Computed values

- Mg5SrP4 in P-3m1, No. 164, +2.25% shear strain between [11-20] and [0001]: HSE06 hybrid DFT (remark: doubtful: the k-points may have missed a band edge, or a crossing of bands) computed band gap E_g 1.88 eV
- PtSnS4 in P2/m, No. 10: SOGGA (remark: doubtful: it includes the strain energy of another functional's geometry) E_f -0.46 eV atom⁻¹